First-principles data

## underdense amorphous InGaZnO₄ of density 4.75 g/cm³, O atom (bonded to 2 In and 1 Ga; 2.79 Å from the defect) at interstitial H (charge +1; as a hydroxyl; nearest metals Ga at 2.4 Å, Ga at 2.6 Å, Zn at 2.7 Å, Zn at 2.9 Å and In at 3.2 Å)
HSE06 on r2SCAN geometries results
remark: such values missed their lab check; a learned potential made the glass
¹⁷O NMR quadrupolar coupling parameter C_Q: 5.40 MHz

## amorphous Ga-Zn-O with Ga:Zn = 2:1, O atom (bonded to 3 Ga; 2.83 Å from the defect) at an O vacancy holding two H (charge 0; as two H on metals; the missing O was bonded to 3 Ga; nearest metals Ga at 1.9 Å, Ga at 2.0 Å, Ga at 2.4 Å, Ga at 3.3 Å and Ga at 3.4 Å)
HSE06 on r2SCAN geometries results
remark: such values missed their lab check; a learned potential made the glass
¹⁷O NMR quadrupolar coupling parameter C_Q: 6.24 MHz

## amorphous In-Ga-Zn oxide (In:Ga:Zn = 3:1:2), O atom (bonded to 3 In and 1 Ga at 2.13 to 2.38 Å), defect-free, quenched sample 2
r2SCAN results
remark: such values missed their lab check; a learned potential made the glass
¹⁷O NMR quadrupolar coupling parameter C_Q: 3.41 MHz
electric field gradient asymmetry parameter: 0.19

## amorphous In-Ga-Zn-O (In:Ga:Zn = 10:1:1), O atom (bonded to 2 In and 2 Ga; 3.97 Å from the defect) at interstitial H (charge -1; as H on metal; nearest metals In at 1.9 Å, In at 2.2 Å, In at 2.6 Å, In at 3.2 Å and In at 3.3 Å)
r2SCAN results
remark: such values missed their lab check; a learned potential made the glass; usually not the lowest form at this charge
¹⁷O NMR quadrupolar coupling parameter C_Q: 1.74 MHz
electric field gradient asymmetry parameter: 0.59

## amorphous In-Ga-Zn-O (In:Ga:Zn = 1:3:2), O atom (neighbours Zn at 1.95 Å (which has 4 O), Zn at 2.02 Å (3 O), In at 2.08 Å (6 O), Zn at 2.09 Å (5 O); 2.64 Å from the defect) at an O vacancy holding two H (charge 0; as two H on metals; the missing O was bonded to 1 Ga and 3 Zn; nearest metals Ga at 1.8 Å, Zn at 2.0 Å, Zn at 2.2 Å, Zn at 2.2 Å and Ga at 3.0 Å)
HSE06 on r2SCAN geometries results
remark: such values missed their lab check; a learned potential made the glass
¹⁷O NMR quadrupolar coupling parameter C_Q: 2.78 MHz
electric field gradient asymmetry parameter: 0.74

## amorphous In-Ga-Zn oxide (In:Ga:Zn = 2:2:1), O atom (bonded to 3 Ga and 1 Zn; 3.76 Å from the defect) at interstitial H (charge -1; as H on metal; nearest metals In at 1.9 Å, In at 2.0 Å, Ga at 2.8 Å, Ga at 3.0 Å and In at 3.3 Å)
r2SCAN results
remark: such values missed their lab check; a learned potential made the glass; usually not the lowest form at this charge; the sign means little, as η is near 1
¹⁷O NMR quadrupolar coupling parameter C_Q: 1.85 MHz
electric field gradient asymmetry parameter: 0.90

## amorphous In-Zn oxide (In:Zn = 1:1), O atom (bonded to 2 In and 2 Zn at 2.07 to 2.18 Å), defect-free, quenched sample 4
r2SCAN results
remark: such values missed their lab check; a learned potential made the glass
¹⁷O NMR quadrupolar coupling parameter C_Q: -3.44 MHz
electric field gradient asymmetry parameter: 0.86

## amorphous In-Ga-Zn oxide (In:Ga:Zn = 2:1:1), O atom (bonded to 1 In, 1 Ga and 1 Zn; 3.01 Å from the defect) at an O vacancy holding one H (charge -1; as H on metal; the missing O was bonded to 1 Ga and 2 Zn; nearest metals Zn at 1.6 Å, Ga at 1.6 Å, Zn at 2.2 Å, Zn at 2.6 Å and In at 3.3 Å)
r2SCAN results
remark: such values missed their lab check; a learned potential made the glass; the structure isn't a minimum in HSE06; it may ionize in a larger cell; metals trap two of the electrons, and in HSE06 such forms are almost never as stable as charge +1
¹⁷O NMR quadrupolar coupling parameter C_Q: 4.12 MHz
electric field gradient asymmetry parameter: 0.86

## amorphous In-Ga-Zn oxide (In:Ga:Zn = 1:1:4), O atom (bonded to 1 In and 2 Zn; 2.98 Å from the defect) at interstitial H (charge -1; as a hydroxyl; nearest metals Zn at 2.5 Å, Zn at 2.5 Å, Zn at 2.5 Å, Zn at 2.6 Å and Zn at 3.1 Å)
HSE06 on r2SCAN geometries results
remark: such values missed their lab check; a learned potential made the glass; metals trap two of the electrons, and in HSE06 such forms are almost never as stable as charge +1; the sign means little, as η is near 1
¹⁷O NMR quadrupolar coupling parameter C_Q: 3.44 MHz

## amorphous In-Ga-Zn-O (In:Ga:Zn = 5:1:6), O atom (bonded to 1 In and 3 Zn; 2.51 Å from the defect) at interstitial H (charge -1; as H on metal; nearest metals Zn at 1.7 Å, Zn at 1.7 Å, Zn at 1.8 Å, In at 2.9 Å and Zn at 3.3 Å)
LAK on r2SCAN geometries results
remark: such values missed their lab check; a learned potential made the glass; usually not the lowest form at this charge; includes a lasting rearrangement of the glass
¹⁷O NMR quadrupolar coupling parameter C_Q: 2.61 MHz